DFT results

crystal	space group	theory	mixing energy relative to TaWN2 and TaCrN2 in the P-6m2 structure [meV per atom]
Ta2CrWN4	Pm	PET-OMat-S (machine-learned potential)	-19.73